DFT results

At the rev-vdW-DF2 level, subsurface interstitial B under the stepped Ru(10-15) surface (1.0 B atoms/nm², most stable site 2.15 to 4.3 Å deep) shows a B vibrational frequency (lowest of three modes, frozen lattice) of 637 cm-1, a ν_mid(B) (middle of 3 modes, fixed host) of 690 cm-1 and a largest of the three boron vibration frequencies in the rigid-lattice approximation of 695 cm-1.